* bare NiSi(010), in the setting Pnma, whose b is the shortest axis, surface Ni atom (bonded to 4 Si, and to Cl of the adsorbate; 0.2 Å above the adsorbate-free surface's top heavy atom) beside intact adsorbed SiH3Cl, coverage 0.89 per nm²: r2SCAN ΔSCF on r2SCAN+rVV10 geometries (remark: its lab check passed, but had no case like this; the thin slab distorts; the surface is metastable, as it has a lower form; partly dissociated, with a bond stretched by over 18%; at best metastable, as a reacted form is lower) XPS chemical shift of Ni 2p3/2 from the substrate component -0.82 eV, initial-state Ni 2p3/2 chemical shift referenced to the substrate signal -0.77 eV, final-state relaxation term in BE(Ni 2p3/2) − BE(substrate Ni 2p3/2) -0.05 eV